| Crystal | Space group | Functional | Remark | Formation energy referenced to the P-4c2 phases of Ru2Si3 and Ni2Si3 [meV atom⁻¹] |
|---|---|---|---|---|
| Ni5Ru3Si12 | C222 | DFT-PBEsol | doubtful: the cell and its end members may not have kept one structure | 72.33 |